crystal; case; method; remark; standard ΔG at 25 °C [kJ mol⁻¹]
aqueous conversion of [Zr(HPO4)(OH)2(H2O)3] (pentagonal bipyramidal, singlet, ligand bound by 2 phosphoryl O, protonated at phosphoryl O) to [Zr(HPO4)(OH)2(H2O)4] (dodecahedral, singlet, ligand bound by 2 phosphoryl O, protonated at phosphoryl O); "balanced by liquid water; ligand, in any protonation state: phosphate"; ωB97M-V/SMD//B3LYP-D4 with 12 explicit outer waters and a learned potential's vibrations; "not checked against measurements; unsure by about 10 kJ/mol"; 32.0